Within HSE06, LiNdS2 (C2/m) (remark: 4f levels left out) is found to have a calculated smallest direct gap of 1.88 eV. Tl2IBr (P4/mmm) was studied in r2SCAN+rVV10, where its volume per atom equals 33.6 A^3/atom. Within PBE, chromium dinitride (P63/mmc) is found to have a shear modulus G of 234.1 GPa and a modulus of elasticity of 564 GPa. Within r2SCAN, FrIO4 (I41/a) is found to have a ΔEf of -0.72 eV/atom. LaHfTaO6 (P312) was studied in PBE, where its volume per atom equals 14.6 A^3/atom. perovskite SrPdH3 (element: H) was studied in r2SCAN, where its calculated Eg of the H-free host equals 0.00 eV. Within HSE06, NaBaPO4 (P3m1) is found to have a calculated band gap Eg of 6.47 eV. Within PBE, LiMn2VS4 (I-42m) is found to have a maximum local magnetic moment of 3.82 μB. Within PBEsol+DMFT at 600 K with a fixed double counting, paramagnetic, YCoNi4 (Pmc21) (double counting: fixed, kelvin: 600) is found to have a DMFT bandgap Eg in the PM phase of 0.0 eV, a DMFT mass renormalization of 2.1, a linear specific-heat coefficient γ (DMFT, per f.u.) of 57.7 mJ/(mol K²), a largest PM-state long-lived site magnetic moment along one axis calculated with DMFT of 1.0 μB and a largest instantaneous local magnetic moment along one axis from DMFT of 1.62 μB. Within r2SCAN, rhodium germanide (Pnma) is found to have a shear modulus G of 64 GPa and a modulus of elasticity of 170 GPa. Within r2SCAN, NaPt2IO8 (C2/m) is found to have a volume per atom of 12.8 A^3/atom. Within r2SCAN+rVV10, caesium hexachloroosmate(IV) (Fm-3m) is found to have a ΔEf of -1.56 eV/atom. W4ZnB4 (Immm) was studied in PBE, where its ΔEf equals -0.24 eV/atom. Ti2VO5 (Cmcm) was studied in r2SCAN+U, where its theoretical density equals 4.06 g cm⁻³, its decomposition energy ΔEd (compound minus competing phases) equals 32 meV atom⁻¹ and its total DOS at the Fermi energy equals 0.21 per eV per atom. BeB2CN4 (I-4) was studied in PBE, where its theoretical density equals 3.39 g cm⁻³, its decomposition energy ΔEd (compound minus competing phases) equals 126 meV atom⁻¹ and its cohesive energy equals 6.37 eV/atom. BaSn(BO3)2 (R-3) was studied in r2SCANh, where its calculated band gap Eg equals 5.58 eV.